First-principles data

PET-OMAD-S (machine-learned potential) gives the (010) facet of Zn$_2$Ca$_3$Ge$_4$ [#12] (thickness t = 8.4 Å) a surface formation energy of 0.8 J/m2.

r2SCAN gives the (110) surface of Ta3Si [I-4] (14.4 Å film) a surface formation energy of 2.5 J/m2.

PBEsol predicts that the (101) surface of Sc2HfIr3 [P4/mmm] (11.9 Å film) has a surface formation energy of 2.4 J/m2.

HISS predicts that the (101) facet of Pd$_4$PtFe$_5$ [#123] (thickness t = 10.6 Å) (remark: doubtful: it includes the strain energy of another functional's geometry) has a surface formation energy of 1.7 J/m2.

r2SCAN predicts that the (110) facet of cubic ZnO$_2$ (thickness t = 3.4 Å) has a surface formation energy of 1.3 J/m2.

HSE06 gives the (100) facet of ZnPt$_2$LaSi [#129] (thickness t = 6.3 Å) (remark: doubtful: it includes the strain energy of another functional's geometry) a surface formation energy of 1.1 J/m2.

PBEsol gives the (010) surface of WP2 [C2/m] (9.4 Å film) a surface formation energy of 2.1 J/m2.

r2SCAN predicts that the (11-20) surface of InAlAs2 [P3m1] (12.4 Å film) has a surface formation energy of 0.6 J/m2.

r2SCAN+SOC predicts that the (001) facet of Zn$_5$CuHf$_6$ [#71] (thickness t = 13.8 Å) (remark: doubtful: it includes the strain energy of another functional's geometry) has a surface formation energy of 1.9 J/m2.

PET-OMAD-S (machine-learned potential) predicts that the (110) facet of In$_3$Cu [#11] (thickness t = 3.5 Å) (remark: doubtful) has a surface formation energy of 0.7 J/m2.

PET-OMat-S (machine-learned potential) gives the (010) surface of CdHg4ZnS6 [Cm] (18.4 Å film) a surface formation energy of 0.2 J/m2.

r2SCAN+SOC predicts that the (010) facet of Al$_3$GaInSb$_5$ [#44] (thickness t = 8.8 Å) (remark: doubtful: it includes the strain energy of another functional's geometry) has a surface formation energy of 0.6 J/m2.

WC gives the (0001) facet of Ru$_3$Cr [#194] (thickness t = 8.4 Å) (remark: doubtful: it includes the strain energy of another functional's geometry) a surface formation energy of 2.9 J/m2.

r2SCAN+SOC predicts that the (001) surface of CaPtGa2 [Cmcm] (13.8 Å film) has a surface formation energy of 1.2 J/m2.

N12 gives the (110) facet of Zn$_2$CuTi$_3$ [#123] (thickness t = 7.8 Å) (remark: doubtful: it includes the strain energy of another functional's geometry) a surface formation energy of 1.9 J/m2.

BEEF-vdW gives the (010) facet of AuPdCs$_2$O$_4$ [#38] (thickness t = 13.0 Å) (remark: doubtful: it includes the strain energy of another functional's geometry) a surface formation energy of 0.2 J/m2.